- La6GeTe3S2 (#12), iodine-on-tellurium substitution (site 2 of 2), 1/9 substitution: DFT-PBEsol density of states within about 0.4 eV of the Fermi level 0.479 states/eV per atom
- SrIn2Bi (#59), (100) slab, 4.9 Å thick layer: vdW-DF2 density of states within about 0.2 eV of the Fermi level 0.459 states/eV per atom
- USi3 (Pm-3m), (311) surface, 12.0 Å film: N12 density of states within about 0.2 eV of the Fermi level 1.266 states/eV per atom
- Hf2NbZr3GeSi2 (#38): PET-MAD-S 1.6 (machine-learned potential) formation energy -0.6 eV/atom